(100) orthorhombic ThFe₂CSi surface (Cmcm), 5.8 Å film | PBEsol | DOS near E_F (about ±0.2 eV): 1.044 states/eV per atom | spin polarization around the Fermi energy: -29.94 % | maximum site-projected spin moment: 0.833 Bohr magnetons
Al2SeS (R3m), P substituting for S (site 1 of 2), 1 in 8 | PBE+D3(BJ) | lattice parameter a: 3.663 angstrom | c-axis length: 47.06 angstrom | average nearest-neighbor distance at the 3-coordinate dopant site: 2.321 angstrom | lattice volume change on a per-atom basis: -0.459 %
tetragonal BaO2 (I4/mmm), (001) surface, 3.4 Å film | r²SCAN+rVV10 | surface energy per unit area: 0.5 J/m^2
rhombohedral Hf₃Ti₂N₅ (R3̄m) | PBEsol | DOS near E_F (about ±0.4 eV): 0.374 states/eV per atom
(101̄0) 2H-GaP surface, 13.5 Å film | PBE+D3(BJ) | electron affinity χ: 3.9 eV [experiment: GaP (zincblende, F-43m): electron affinity = 3.8 eV (298 K)]
(010) orthorhombic Ta₂VW₃ surface (Cmmm), 4.5 Å film | PBE (remark: doubtful: it includes the strain energy of another functional's geometry) | surface energy per unit area: 2.9 J/m^2
tetragonal HgCr₂S₄ (I4₁/amd), copper dopant on a mercury site, 1 in 4 | PBEsol (remark: doubtful) | DOS near E_F (about ±0.4 eV): 0.207 states/eV per atom | spin polarization around the Fermi energy: 77.64 %
tetragonal CuNiAl₂ (P4/mmm) | LDA | DOS near E_F (about ±0.4 eV): 0.248 states/eV per atom